Calculated properties

[r2SCAN+rVV10] Pt₃TeS₃Se₂ [P3m1], -2% equibiaxial strain in (0001): calculated Eg = 0.00 eV
[PBEsol+DMFT] C54 TiGe2 [Fddd], -0.5% biaxial strain in the (010) plane: max. long-lived d moment (PM state) = 0.103 Bohr magnetons, maximum instantaneous local moment of a d shell = 1.637 Bohr magnetons, quasiparticle mass enhancement = 1.113
[DFT-HSE06] Pb₂NiF₆ [P-3m1]: harmonic average of the effective mass of holes over crystal directions = 3.816 m_0, maximum local spin moment = 1.786 Bohr magnetons
[DFT-r2SCAN] yttrium fluoroselenide (YSeF) [P6₃/mmc]: harmonic average of the effective mass of holes over crystal directions = 0.495 m_0
[WC] Mg2Nb3O8 [C2/m] (remark: doubtful: a missing or small moment may come from starting with too little spin, or none): calculated Eg = 0.00 eV
[DFT-HSE06] Ag₄SiGeS₆ [P1] (remark: doubtful): harmonic average of the effective mass of holes over crystal directions = 0.851 m_0
[MS-PBEl] C₄H₁₀Te [P1]: conduction-band effective mass = 0.84 m_0
[DFT-HSE06] Li₂Nb₂SeS₅ [Cm]: calculated lowest direct bandgap = 0.297 eV